LuFe2CoC (P4/mmm, no. 123), in the unit cell of ScFe2CoC by HLE17 (remark: doubtful: a control may not isolate what it is meant to, or may not be quite as described) -> density of states within about 0.2 eV of the Fermi level 0.624 states/eV per atom, spin polarisation near the Fermi level -17.27 %